Crystal; Symmetry; Case; Theory; Calculated bandgap [eV]; experimental value
Al6GaP7; Cm, no. 8; -2% (010) biaxial strain; PBE0; 2.66; -
cubic gallium phosphide; -; -; HSE06@PBE; 2.23; band gap = 2.26 eV (cubic, 300 K)